DFT results

* B6 Sc1 Ti2 in #191: DFT-r2SCAN theoretical band gap 0.00 eV
* Cs2 Te3 in #36, start: r²SCAN: GW (G0W0 from r2SCAN) theoretical band gap 1.44 eV
* Re1 Ru1 Ta3 W5 in #99: DFT-PBE theoretical band gap 0.00 eV
* Pb2InNbO6 in Cm: DFT-HSE06 theoretical band gap 3.71 eV
* Au4 Ca1 Na1 in #216: DFT-r2SCAN theoretical band gap 0.00 eV
* F1 Hg1 Tl1 in #99: DFT-HSE06 theoretical band gap 0.61 eV
* F8 In4 Si1 in #2: DFT-HSE06 theoretical band gap 0.23 eV
* Ca2 S5 Sn1 Sr2 in #12: DFT-HSE06 theoretical band gap 2.19 eV
* Ba1 F7 Li5 in #159: DFT-HSE06 theoretical band gap 9.96 eV
* Rb3H2(OH) in P2/m: DFT-HSE06 theoretical band gap 4.33 eV
* CsK2As7P4 in P1: HSE06 with spin-orbit coupling theoretical band gap 2.22 eV
* stibioclaudetite (SbAsO3) in P21/c: HSE06+D3 theoretical band gap 4.46 eV